| crystal | symmetry | case | method | result |
|---|---|---|---|---|
| Ni₃Sb(PO₄)₄ | #6 | - | r²SCAN+U | density of states at the Fermi level 0.074 per eV per atom |
| Hf₃Ti₃In₂ | #47 | - | r²SCAN | ω_p 2.58 eV; RMS Fermi velocity 2.74 ×10⁵ m/s; ρ·λ 21.5 ×10⁻¹⁶ Ω m²; minimum plasma energy ħω_p 2.46 eV; largest principal value of ω_p 2.78 eV; product of bulk resistivity and mean free path (ρ_0λ) along the optimal axis 18.6 ×10⁻¹⁶ Ω m² |
| Ba₃SrIrO₆ | #167 | 193Ir Mössbauer spectroscopy | r²SCAN | δ_IS (Ir, rel. to Ir metal) -1.02 mm/s |
| CrNi2Pt3 | Cmmm | - | r²SCAN | mean Cr Bader volume 9.4 Å³; mean Ni Bader volume 10.2 Å³; mean Pt Bader volume 17.0 Å³ |
| Y₂MgGa₂ | #127 | - | r²SCAN | real relative permittivity (n² − k²) at 633 nm 3.4; imaginary part of the dielectric constant at a wavelength of 633 nm 16 |
| Hf₂PdCu₃Al₂ | #115 | - | r²SCAN | average Hf Bader charge 1.56 e; average Pd Bader charge -1.85 e; average Cu Bader charge -1.12 e; average Al Bader charge 1.04 e |
| Rb₂CrSe₂ | #72 | - | r²SCAN+rVV10 | nearest-neighbour Cr–Se distance 2.52 Å; nearest-neighbour Rb–Se distance 3.44 Å |
| MgTiPtCu | #216 | - | r²SCAN | interband contribution to ε_2 at 0.5 eV 42; interband contribution to ε_2 at 0.75 eV 31; interband contribution to ε_2 at 1 eV 39; interband contribution to ε_2 at 1.25 eV 33; interband contribution to ε_2 at 1.5 eV 27; interband contribution to ε_2 at 2 eV 18 |
| MgAg₃ZnGa | #11 | - | r²SCAN | lightness (L*) 90; CIE a* 2; CIE b* 2; chroma (C*_ab) 3 |
| GaVO₂ | #12 | - | r²SCAN+U | 4s-projected electron count per Ga site in the occupied bands 0.9; band center ε_4s − E_F of occupied Ga states -6.36 eV; 4p-projected electron count per Ga site in the occupied bands 1.5; band center ε_4p − E_F of occupied Ga states -3.98 eV; 3d-projected electron count per V site in the occupied bands 3.1; band center ε_3d − E_F of occupied V states -3.01 eV |
| SrNi2In | R-3m | - | r²SCAN | interband contribution to ε_2 at 0.5 eV 14; interband contribution to ε_2 at 0.75 eV 11; interband contribution to ε_2 at 1 eV 15; interband contribution to ε_2 at 1.25 eV 11; interband contribution to ε_2 at 1.5 eV 11; interband contribution to ε_2 at 2 eV 12 |
| Ni₂PtAu | #129 | - | r²SCAN | net magnetic moment μ 0.47 μ_B/atom |
| YPdAl | #57 | - | r²SCAN | nearest-neighbour Pd–Al distance 2.66 Å; nearest-neighbour Y–Pd distance 2.92 Å |
| Ca₂ZnSn | #38 | - | r²SCAN | real relative permittivity (n² − k²) at 633 nm -2.8; imaginary part of the dielectric constant at a wavelength of 633 nm 10 |
| SnPO₄ | #12 | - | r²SCAN | heat of formation -2.09 eV atom⁻¹ |
| GeSi₁₅ | #1 | - | r²SCAN | hole effective mass at 5° from the b axis 0.31 m_0; effective mass of holes in the plane normal to that direction 0.32 m_0 |